DFT results

PBE run on Ta3AlC2 (P6_3/mmc) finished: cell length a = 3.100 angstrom, lattice parameter c = 19.26 angstrom [measured: a = 3.09, c = 19.16 Å]
PBEsol run on Ni4GeSi3 (R3), Sb substituting for Ge, 1 in 4 finished: cell length a = 6.385 angstrom, lattice parameter c = 8.031 angstrom, avg. dopant–NN distance (7 neighbors) = 2.561 angstrom, per-atom volume change ΔV/V0 = 2.486 %
PBEsol run on SiC (Cmc21), under +2% of biaxial strain in the (11-20) plane finished: cell length a = 3.061 angstrom, lattice parameter b = 5.441 angstrom, lattice parameter c = 10.28 angstrom
r2SCAN run on AlB2-type tantalum diboride, tungsten dopant on a tantalum site, substituted fraction x = 1/8 finished: cell length a = 3.086 angstrom, lattice parameter c = 3.306 angstrom, avg. dopant–NN distance (12 neighbors) = 2.426 angstrom, per-atom volume change ΔV/V0 = -0.568 %
PBE run on rubidium bromide (RbBr) (Immm), strontium dopant on a rubidium site, 6.25% Sr-doped, under +3% (110) epitaxial strain finished: cell length a = 4.862 angstrom, lattice parameter b = 5.112 angstrom, lattice parameter c = 7.229 angstrom, avg. dopant–NN distance (6 neighbors) = 3.153 angstrom, per-atom volume change ΔV/V0 = 0.226 %
LDA run on TiTaAl2 (C2/m) finished: cell length a = 11.75 angstrom, lattice parameter b = 3.929 angstrom, lattice parameter c = 8.999 angstrom
PBE+D3(BJ) run on tungsten sulfide selenide (WSeS) (P-6m2), chlorine dopant on a selenium site (site 1 of 2), 8.33% Cl substitution finished: cell length a = 3.203 angstrom, lattice parameter c = 24.91 angstrom, avg. dopant–NN distance (3 neighbors) = 2.508 angstrom, per-atom volume change ΔV/V0 = -0.692 %
PBEsol run on BaGe5 (Imma), arsenic dopant on a germanium site (site 1 of 3), 10% As substitution finished: cell length a = 4.938 angstrom, lattice parameter b = 8.257 angstrom, lattice parameter c = 13.52 angstrom, avg. dopant–NN distance (4 neighbors) = 2.651 angstrom, per-atom volume change ΔV/V0 = 1.078 %
PBE run on rocksalt tantalum(IV) carbide (Fm-3m) finished: cell length a = 4.476 angstrom, density ρ = 14.29 g/cm^3, avg. NN distance rNN = 2.238 angstrom, mean nearest-neighbour (NN) distance of carbon for a coordination number of 6 = 2.238 angstrom [measured: a = 4.455 Å (B1 (NaCl), MC_x), density = 14.5 g/cm³ (NaCl type, X-ray density)]
PBE+D3(BJ) run on ordered AlSe0.75S0.25 (P3m1), cadmium dopant on an aluminum site (site 2 of 4), biaxial ε∥ = +3% on (0001), doping level 1/16 finished: cell length a = 3.794 angstrom, lattice parameter c = 15.70 angstrom, avg. dopant–NN distance (4 neighbors) = 2.625 angstrom, per-atom volume change ΔV/V0 = -0.999 %
PBEsol run on YSc4N5 (R-3m), carbon dopant on a nitrogen site (site 3 of 3), 6.67% C substitution finished: cell length a = 3.230 angstrom, lattice parameter c = 39.47 angstrom, avg. dopant–NN distance (6 neighbors) = 2.286 angstrom, per-atom volume change ΔV/V0 = 0.771 %
PBEsol run on Hf4Al2CN (P-3m1) finished: cell length a = 3.207 angstrom, lattice parameter c = 14.21 angstrom, density ρ = 10.41 g/cm^3, avg. NN distance rNN = 2.410 angstrom, min. internuclear distance = 2.230 angstrom